According to SevenNet-l3i5 (machine-learned potential), tetragonal calcium lead oxide Ca4PbO5 (I4/m) (remark: without LO-TO splitting) has a top optical phonon of 406 cm-1.